Computed values

crystal, symmetry, system, functional, remark, result
InB₃N₃As, "Pmm2, #25", -, r²SCAN+D3(BJ), doubtful, hole mass (harmonic mean over directions) 0.539 m_e
Li₆NbAsO₈, "P2, #3", +3% [010] uniaxial strain, vdW-DF-C09, -, "hole mass (harmonic mean over directions) 1.918 m_e; energy relative to the unstrained cell 3.525 meV/atom; uniaxial stress, positive in tension 4.027 GPa"
CdSnO₂, "P4mm, #99", -, PBE+D3, -, hole mass (harmonic mean over directions) 0.759 m_e
ordered W₀.₅Mo₀.₅S₂, "R3m, #160", "+2.25% (0001) biaxial strain, out-of-plane dimension fixed", PBE+D3(BJ), -, "hole mass (harmonic mean over directions) 0.605 m_e; energy relative to the unstrained cell 15.13 meV/atom; mean in-plane stress, positive in tension 6.178 GPa"
LuAl₃O₆, "R3, #146", with the lattice vectors of GaAl₃O₆, DFT-r2SCAN, -, hole mass (harmonic mean over directions) 1.905 m_e
KLiTa2O6, R32, -, rSCAN, -, hole mass (harmonic mean over directions) 2.037 m_e
YGaAl₂N₄, "Cm, #8", -, DFT-PBEsol, -, hole mass (harmonic mean over directions) 1.732 m_e; shear modulus (Hill average) 56.93 GPa; Young's modulus (Hill average) 152.7 GPa; Poisson's ratio (Hill average) 0.342; longitudinal speed of sound in a polycrystal 7.260 km/s
PbZnSeTe, R3m, -, DFT-PBE, -, hole mass (harmonic mean over directions) 0.589 m_e
ordered WS₁.₇₅Te₀.₂₅, "P3m1, #156", +3% axial strain along [112̄0] at fixed cross-section, GFN1-xTB (tight binding), -, "hole mass (harmonic mean over directions) 0.713 m_e; energy relative to the unstrained cell 9.479 meV/atom; uniaxial stress, positive in tension 5.592 GPa"
cubic AlN, "F4̄3m, #216", (111) plane strained biaxially by +1%, PW91, -, "hole mass (harmonic mean over directions) 0.654 m_e; energy relative to the unstrained cell 3.070 meV/atom; mean in-plane stress, positive in tension 4.664 GPa"
Zn₃SeTe₂, "P3m1, #156", -, DFT-PBEsol, -, hole mass (harmonic mean over directions) 0.226 m_e
PbCd₃Se₄, "R3m, #160", -, DFT-r2SCAN, -, hole mass (harmonic mean over directions) 0.795 m_e